First-principles data

Compound & Space group & System & Method & Result \\
\hline
wurtz-kesterite CoLi$_2$S$_4$Sn & - & (010) face, top layer S, then LiCoS, from the bulk band edges & HSE & electron affinity 3.65 eV \\
C16H6O8Pb2 & C2/m & F on O's site, site 8j at 0.2 0.19 0.79 & r2SCAN+rVV10 with HSE06 band edges & transition level above valence band (+1/0) 2.29 eV; transition level below conduction band (+1/0) 0.96 eV; transition level above valence band (0/-1) 2.37 eV; transition level below conduction band (0/-1) 0.88 eV \\